Computed values

* tetragonal CuFeS2 [I-4]: optB88-vdW net magnetization 0.00 μB/atom
* NiAs-type TiS: HSE06 stiffness matrix element C13 98.00 GPa, stiffness matrix element C33 359.6 GPa, stiffness matrix element C44 184.1 GPa, ν (Hill average) 0.256, isotropic aggregate V_P 7.782 km s⁻¹, polycrystalline transverse sound velocity 4.455 km s⁻¹
* rhombohedral Nb3Ru4In [R-3m]: PET-MAD-S 1.6 (machine-learned potential) Hill shear modulus 26.97 GPa, VRH Young's modulus 77.09 GPa, stiffness matrix element C11 268.6 GPa, stiffness matrix element C12 161.9 GPa, stiffness matrix element C13 128.2 GPa, stiffness matrix element C33 263.9 GPa
* trigonal Sr2In6Cd [P-3m1]: r²SCAN heat of formation -0.41 eV per atom
* triclinic Ge3H10Cl2N2O4 [P-1]: HSE06+D3(BJ) V/N 12.5 Å^3/atom
* monoclinic Mn2Ga2AlIn [Cm]: PBEsol net magnetization 0.46 μB/atom
* Cr2Ni2AgAu3 [Fmmm]: r²SCAN+rVV10 net magnetization 1.06 μB/atom
* trigonal Hg5ZnS3Se3 [P3m1]: N12 V/N 26.5 Å^3/atom